| crystal | case | method | remark | mixing enthalpy ΔH_mix with respect to FeS and NiS in the same 2D structure [meV per atom] |
|---|---|---|---|---|
| Fe3NiS4 | sheet | PBE | doubtful: the cell and its end members may not have kept one structure | -28.04 |